With r2SCAN, we obtain for CaMnAsH (R-3m) (remark: or more) a highest hole effective mass in any crystal direction of 50 m_e.

With PBEsol, we obtain for the Lu-Pt-Zn compound LuPtZn (No. 62) (wavelength: 633, thickness: 10) a minimum plasma energy over polarizations of 3.16 eV, a second-highest principal plasma energy divided by the highest of 0.88, a reflectance (633 nm) of 55 %, a localized surface plasmon resonance quality factor −ε1/ε2 at 633 nm of 0.22, a L* colour parameter of 78 and a colour coordinate a* of 0.00.